- LaSbTe, (100)-oriented film, about 9 Å thick (on the ordered crystal's own axes), with P for the outermost Te: PBEsol average nearest-neighbor distance 2.860 Å, vertical distance between the top and bottom atoms 6.344 Å, distance from a substituent to the closest unsubstituted atom of the slab 2.727 Å
- GeSSe (space group P21/m), sheet, 3 layers: PBE+D3(BJ) average nearest-neighbor distance 2.461 Å, vertical distance between the top and bottom atoms 14.81 Å, mean interlayer distance 5.880 Å
- SrCO3(110) surface (space group Pnma), 8.4 Å film: PBE average nearest-neighbor distance 1.524 Å, extent of the slab's atomic coordinates along the surface normal 8.143 Å, minimum distance between any two atoms 1.276 Å
- AuAg3(001) surface (space group C2/m), 4.9 Å film: LDA average nearest-neighbor distance 2.721 Å, extent of the slab's atomic coordinates along the surface normal 3.734 Å, minimum distance between any two atoms 2.703 Å